Simulation summary

Crystal & Symmetry & Case & Theory & Remark & Result \\
\hline
solid Al(C11H20N2)(Me)3 (C11H20N2 has SMILES CC(C)(C)n1[c-][n+](C(C)(C)C)cc1) & - & molecular crystal, space group P21/c, 4 formula units per primitive cell & rev-vdW-DF2 & this method missed its lab check on differences between like compounds; this functional's sublimation energies depend on the pseudopotentials & static energy of sublimation ΔE_sub, phonons and molecular vibrations excluded 125.8 kJ mol⁻¹; estimated sublimation enthalpy ΔH_sub at 298 K (static ΔE_sub − 2RT) 120.8 kJ mol⁻¹; E(unrelaxed isolated molecule) − E(crystal per molecule) 129.7 kJ mol⁻¹; negative of the monomer deformation energy in the crystal (−E_def) -3.9 kJ mol⁻¹ \\
α-quartz SiO2(0001) with 9.7 geminal silanols per nm² & - & ordered monolayer of the aminosilane C15H35NOSi (O-H* + R-SiMe2(NMe2) → O-SiMe2R* + HNMe2, R = 11-hydroxyundecyl), 3.25 molecules per nm², 2 per cell & rev-vdW-DF2 & this kind of calculation missed its lab check & SAM thickness (uncoated surface's top atom to molecules' top atom, H atoms excluded) 11.8 Å \\
Nb4B3C2 & Cmcm & r2SCAN structure, axes c < a < b & r²SCAN & - & ballistic conductance per unit area across the (001) plane 0.431 ×10¹⁵ S/m²; ballistic conductance per unit area across the (100) plane 0.424 ×10¹⁵ S/m²; ballistic conductance per unit area across the (010) plane 0.167 ×10¹⁵ S/m²; ballistic conductance per unit area across the (110) plane 0.423 ×10¹⁵ S/m²; ballistic conductance per unit area across the (101) plane 0.414 ×10¹⁵ S/m²; ballistic conductance per unit area across the (011) plane 0.430 ×10¹⁵ S/m² \\
the reaction AlHCl2* → AlCl2* + H* on Mo(110) & - & - & rev-vdW-DF2 & this method puts whole depositions too far uphill & reaction energy for separately adsorbed reactants and products -0.24 eV \\
Si3Ge (P-4m2) containing 1.5×10²¹ Te atoms/cm³ in place of 12.5% of the Ge atoms & - & ordered alloy, periodic array of neutral dopants, at the undoped r2SCAN lattice, no spin-orbit coupling & LAK on r2SCAN geometries & the same calculation in HSE06 missed its lab check & m*_opt ∥ c (undoped host, rigid bands, same n) 0.530 m₀; in-plane (⊥ c) electron optical mass for the rigid-band host at equal carrier concentration 0.445 m₀ \\
the aqueous cleavage of the Si-O bond of SiF3-OSiH3 (a cluster model of SiO2) by HF with H3O⁺ & - & 3 further explicit waters, etchant at 1 mol/L, its parts already together, associative path & ωB97M-V/SMD//B3LYP-D4 & this method missed its lab check; the change with temperature is unreliable & activation free energy at 80 °C (largest rise from the reactants or any earlier minimum) 51.6 kJ mol⁻¹; log10 k (Eyring, per bond, k in s⁻¹, 80 °C, 1 M preassociated etchant) 5.2 \\
wurtzite GaN with Zn on 16.7% of the cation sites and Zr on 16.7% of the cation sites & - & (0001) film at -2% biaxial strain, one quasi-random Ga32Zn8Zr8N48 cell & r2SCAN+rVV10 & - & (Z*11 + Z*22)/2 of Ga, mean, with axis 3 along c 2.70 e; average Born effective charge of Ga along the c axis 2.82 e; (Z*11 + Z*22)/2 of Zn, mean, with axis 3 along c 1.86 e; average Born effective charge of Zn along the c axis 2.03 e; (Z*11 + Z*22)/2 of Zr, mean, with axis 3 along c 3.98 e; average Born effective charge of Zr along the c axis 4.25 e \\
3-atom platinum nucleus on clean WC(0001) (W-terminated) & - & lowest form found, unreacted with the surface & PBEsol & the same calculation in r2SCAN+rVV10 missed its lab check; the program warned about an electronic state & Eb/n relative to isolated gas-phase atoms (positive = bound) 7.06 eV \\
neutral Pd atom interacting with a neutral Cd atom in vacuum & - & lowest electronic state found, relative to the separate atoms & scalar-relativistic r2SCAN & not checked against measurements & interaction energy at a separation of 1.4 Å 43.51 eV; interaction energy at a separation of 1.5 Å 27.69 eV; interaction energy at a separation of 1.6 Å 17.21 eV; interaction energy at a separation of 1.8 Å 5.855 eV; interaction energy at a separation of 2 Å 1.143 eV; interaction energy at a separation of 2.2 Å -0.648 eV \\
amorphous Al2O3 with 7.2 OH/nm² & - & reaction O-H* + SnCl4 → O-SnCl3* + HCl, 1.11 nm² cell & r2SCAN+rVV10 & one patch of a glass that a learned potential made; other bonds change too; the slab has a lower form & d(Sn–O) of the new bond in the product 2.05 Å \\
amorphous In-Zn oxide (In:Zn = 1:5) & - & In atom (neighbours O at 2.12, 2.13, 2.13, 2.17 and 2.21 Å; nearest metal In at 3.07 Å; 3.92 Å from the defect) at an O vacancy (charge +1; the missing O was bonded to 1 In and 3 Zn; nearest metals Zn at 1.7 Å, Zn at 2.3 Å, Zn at 2.4 Å, In at 2.6 Å and Zn at 3.3 Å) & HSE06 on r2SCAN geometries & a learned potential made the glass; this form is never the stable one in HSE06 & s-channel spin population in the atom's projector augmented-wave sphere 0.001 electrons; p spin population ρp inside the atom's PAW sphere 0.001 electrons; d spin density integrated over the atom's PAW sphere 0.001 electrons \\
Pd & Fm-3m & C_{i} migration & PBEsol on rescaled r2SCAN geometries & the same calculation in r2SCAN missed its lab check on diffusivities; run without spin, though r2SCAN would give the crystal moments & 3D migration energy barrier Em without zero-point correction 1.37 eV; ZPE-corrected 3D migration barrier (ZPE from r2SCAN) 1.36 eV \\
reaction Sc(Me-amd)2* → Sc(CH3NC(CH3)NCH2)(Me-amd)* + H* on Al/Sc-terminated Al3Sc(111) & - & Me-amd: N,N'-dimethylacetamidinate & harmonic transition-state theory on optB88-vdW//rev-vdW-DF2 & the same calculation in rev-vdW-DF2 missed its lab check on barriers & lg(k_fwd/s⁻¹) at 200 °C 4.4; lg(k_fwd/s⁻¹) at 300 °C 5.9; lg(k_fwd/s⁻¹) at 400 °C 6.9; base-10 logarithm of the per-site reverse rate constant in s⁻¹ at 300 °C and unit coverages 5.3 \\
substitutional B at the Co site 0.9 Å below the Co/Si-terminated CoSi(100) surface & - & B relaxes off the site & rev-vdW-DF2 & this method missed its lab check on pure metals & E_seg (vs. equivalent site 4.3 Å deep, negative when this site is preferred) -0.97 eV \\
an isolated pair of neutral Ni and W atoms & - & lowest electronic state found, relative to the separate atoms & scalar-relativistic MP2 & not checked against measurements; lacks spin-orbit coupling, which matters here; less sure, as one determinant describes the pair poorly & interaction energy at a separation of 1 Å 132.7 eV; interaction energy at a separation of 1.1 Å 77.56 eV; interaction energy at a separation of 1.2 Å 44.42 eV; interaction energy at a separation of 2 Å -2.488 eV \\
ZrAs (zirconium arsenide) & Fm-3m & r2SCAN structure & r²SCAN & the lattice has imaginary phonons at 295 K in one or more functionals & ballistic conductance per unit area across the (001) plane 0.639 ×10¹⁵ S/m²; ballistic conductance per unit area across the (110) plane 0.732 ×10¹⁵ S/m²; ballistic conductance per unit area across the (111) plane 0.777 ×10¹⁵ S/m² \\
bare W(110) & - & reaction WCl5 → WCl4* + Cl* at a full inhibitor layer of (dimethylamino)trimethylsilane (bound by SiMe3(NMe2) → SiC5H14N* + ½ H2; 2.0 per nm²), less one molecule per cell,, 1.48 nm² cell, gas at 10 Pa & transition-state theory on optB88-vdW//r2SCAN+rVV10 & not checked against measurements; from a constrained structure, not a true saddle; other bonds change too; with estimated vibrations & log10 of the reverse rate constant in s⁻¹ at 400 °C 7.8 \\
diamond cubic Si & Fd-3m & substitutional nickel impurity (Ni_{Si}), charge -1, spin 1/2, about Cs symmetry, nucleus: Si with 4 Si at 2.36 to 2.39 Å, 3.86 Å from the atom with the most spin, mean of 2 alike & DD-PBE0 on HSE06 geometries & not the lowest state that a search found; the ground state is unsure & N↑ − N↓ in the atom's Voronoi cell 0.002 electrons \\
low-k organosilicate glass (SiCOH) with a 2:3 CH3:Si ratio (Si27C18O45H54 supercell) & - & one HCl molecule, at one cell's lowest site, centred 3.13 Å from the nearest atom of the undisturbed glass, closest contact H to O 1.93 Å & r2SCAN+rVV10 & not checked against measurements; the glass is a bond-switching model & ΔE_sol (free gas → dissolved state, negative if exothermic) -0.44 eV; zero-point energy correction to the solution energy 0.05 eV \\
a-Ga2O3 & - & O atom (of a hydroxyl; neighbours Ga at 1.92 Å (which has 4 O), Ga at 1.93 Å (5 O); H at 0.968 Å; 0.97 Å from the defect) at interstitial H (charge +1; as a hydroxyl; nearest metals Ga at 2.5 Å, Ga at 2.6 Å, Ga at 2.9 Å, Ga at 3.0 Å and Ga at 3.3 Å), 1 eV broadening, energy scale calibrated to ZnO's measured peak & r2SCAN with half a core hole & not checked against measurements; a learned potential made the glass & O K-edge XAS peak cross-section (1st of 2 peaks) 1.51 Mb; O K-edge XAS intensity at the top of peak 2 of 2 (as a cross section) 0.80 Mb \\
the gas-phase reaction AlF → Al + F & - & - & PBE0-D3(BJ) & not checked against measurements & bond dissociation enthalpy, ΔH_298 650.6 kJ mol⁻¹; entropy of reaction, ΔS_rxn (T = 298 K, P = 1 bar) 108 J/(mol K) \\
aqueous oxidation of the Si-Si bond of SiH2(OH)-SiH2BH3⁻ (a cluster model of boron-doped silicon) by peracetic acid & - & 3 further explicit waters, etchant at 1 mol/L, multistep oxidation & r2SCAN-D4/SMD//B3LYP-D4 & this method missed its lab check & Gibbs free energy of association of the separated reactants into the reactant complex at 25 °C 17.0 kJ mol⁻¹; ΔG of TS1 for Si-O bond formation at 25 °C with respect to the separate reactants 82.6 kJ mol⁻¹; ΔG(INT) vs. separated reactants (adduct, 25 °C) 40.5 kJ mol⁻¹; Gibbs energy of the second transition state relative to the separated reactants (2 Si-O bonds form, Si-Si breaks and O-O breaks, 25 °C) 51.8 kJ/mol; ΔG of the product complex vs. separated reactants (25 °C) -504.5 kJ mol⁻¹ \\
an antiparallel bilayer of SnS2 sliding from AbC AcB to AbC BaC stacking & - & under a vertical pressure of 4 GPa, sites lettered from the bottom, anions in capitals & HSE06-D3(BJ) on r2SCAN+rVV10 geometries & not checked against measurements & Δ(V_vac,top − V_vac,bottom) -74.1 mV; switchable P_2D (half the absolute change in vertical dipole per area) 0.328 pC/m \\
excess oxygen atom in a-Ti35Al15N50 & - & in one cell, at the highest saddle of the easiest endless path, with nearby atoms Ti 1.80, Ti 1.94, N 2.41 Å away, without zero-point energy & RPBE on rescaled r2SCAN geometries & not checked against measurements; for H in metallic glasses such barriers are mostly above the measured ones; a learned potential made the glass & overall activation barrier per atom for permeation from triplet O2 in the gas phase -1.27 eV \\